Computed values

Formula  Symmetry  System  Method  Remark  Result
NEt3 adsorbed on amorphous Si3N4 with 4.3 NH2 and 4.3 NH per nm²  -  coverage 0.86 × 10¹⁴ cm⁻², molecular state  r2SCAN+rVV10  one small patch, and a learned potential made the glass; the surface is metastable, as it has a lower form  min. d(H···N), H-bond with surface N-H as the donor 2.06 Å; largest change in C-H bond length on adsorption -0.013 Å
non-crystalline In-Zn oxide of metal composition In:Zn = 1:3  -  In atom (bonded to 5 O; 2.85 Å from the defect) at interstitial H (charge +1; as a hydroxyl; nearest metals Zn at 2.3 Å, In at 2.7 Å, Zn at 2.7 Å, Zn at 2.8 Å and In at 2.8 Å)  HSE06 on r2SCAN geometries  such values missed their lab check, which had only other elements; a learned potential made the glass  C_Q (e²qQ/h) of ¹¹⁵In -198 MHz
wurtzite AlN  P63mc  Se on N's site, charge -1, no free-carrier scattering, averaged over directions  PBEsol (partly with r2SCAN force constants) + T-matrix and Boltzmann transport  the same calculation in r2SCAN missed its lab check on dopants that give free carriers; the defect's scattering is probably a little low  critical defect concentration for a 10% drop in κ_L at 300 K 2.4e+18 cm⁻³; critical defect concentration for a 50% drop in κ_L at 300 K 3.7e+19 cm⁻³
CpH adsorbed on Mo(111)  -  -  optB88-vdW//rev-vdW-DF2  the same calculation in rev-vdW-DF2 missed its lab check on binding energies  Gibbs adsorption energy within the harmonic approximation at 200 °C and 10 Pa -0.91 eV; Gibbs adsorption energy within the harmonic approximation at 300 °C and 10 Pa -0.63 eV; Gibbs adsorption energy within the harmonic approximation at 400 °C and 10 Pa -0.36 eV